LAK on r²SCAN geometries gives an O atom (bonded to 4 In; 2.92 Å from the defect) at an O vacancy holding one H (charge -1; as H on metal; the missing O was bonded to 3 In; nearest metals In at 1.8 Å, In at 2.2 Å, In at 2.2 Å, In at 2.9 Å and In at 3.6 Å) in In-Ga-Zn oxide (amorphous, 10:1:1 metal atomic ratio) (remark: such values missed their lab check; a learned potential made the glass; it may ionize in a larger cell; metals trap two of the electrons, and in HSE06 such forms are almost never as stable as charge +1) a NQCC C_Q for ¹⁷O of 2.71 MHz.

r2SCAN gives an O atom (bonded to 1 In and 3 Zn; 2.54 Å from the defect) at an O vacancy holding one H (charge +1; as H on metal; the missing O was bonded to 2 In and 2 Zn; nearest metals Zn at 1.8 Å, In at 2.0 Å, In at 2.5 Å, Zn at 2.7 Å and In at 3.5 Å) in In-Ga-Zn oxide (amorphous, 2:1:3 metal atomic ratio) (remark: not checked against measurements; a learned potential made the glass; without the cell's charged background, about 0.2 eV higher per unit of positive charge; with the core hole its sign may differ) a ΔEB(O 1s, initial state) with respect to the pristine-film O average of 0.75 eV and an O 1s binding energy shift in the initial-state approximation, relative to the same atom without the defect of 0.39 eV.

r²SCAN+rVV10 on r²SCAN geometries predicts that an extra Ru atom in amorphous CaMgSi2O6 (charge -1, Fermi level at mid-gap, mean over cells' lowest sites) (remark: not checked against measurements; a learned potential made the glass) has a solution energy with respect to elemental bulk Ru of 4.77 eV and a solution energy relative to an isolated Ru atom of -1.90 eV.

rev-vdW-DF2 on r²SCAN+rVV10 geometries predicts that one HCl molecule in GeS2 in non-crystalline form (at one cell's bottleneck, centred 2.37 Å from the nearest atom of the undisturbed glass, closest contact H to S 2.01 Å) (remark: not checked against measurements; a learned potential made the glass; for the intact gas, which may also react with the glass) has an energy barrier for permeation from the gas phase to the highest saddle point on the most favourable path through the glass of 0.36 eV and an Ea for diffusion (highest transition state on the easiest route through the glass vs. the most stable site) of 0.69 eV.